Simulation summary

Task: estimate the DFT-r2SCAN result for cubic scandium trialuminide (Al3Sc) (Pm-3m) (L12 structure, in biaxial tension in (111), equal strains in the plane, free along its normal) (remark: past the first instability in r2SCAN).
Answer: normal stress σ along the in-plane [1-10] direction at the highest point of the stress-strain curve (σ > 0 in tension) 14.4 GPa, in-plane normal stress component orthogonal to [1-10] at the stress maximum (positive if tensile) 14.4 GPa, shortest Al–Sc bond length at peak stress among bonds present in the unstrained crystal 2.95 angstrom, longest Al-Sc distance at maximum stress among pairs that are neighbours in the undeformed lattice 3.46 angstrom, shortest interatomic distance d(Al–Al) at the highest stress for pairs that were neighbours before straining 2.95 angstrom and longest Al–Al bond length at peak stress (bonds as defined in the unstrained crystal) 3.46 angstrom

Task: estimate the DFT-r2SCAN result for InAs (F-43m) (in biaxial tension in (110), equal strains in the plane, free along its normal).
Answer: normal stress σ along the in-plane [001] direction at the highest point of the stress-strain curve (σ > 0 in tension) 9.70 GPa, in-plane normal stress component orthogonal to [001] at the stress maximum (positive if tensile) 10.1 GPa, shortest In–As bond length at peak stress among bonds present in the unstrained crystal 2.74 angstrom and longest In-As distance at maximum stress among pairs that are neighbours in the undeformed lattice 3.10 angstrom